r2SCAN predicts that substitutional F replacing O at the monoclinic HfO2 (101) twin boundary (O site at 0.2 Å from the boundary plane, net charge +1, 1 solute/0.82 nm²) (remark: not checked against measurements; no finite-size charge correction) has a segregation energy from a substitutional site in bulk HfO2 (negative if bound) of -0.18 eV.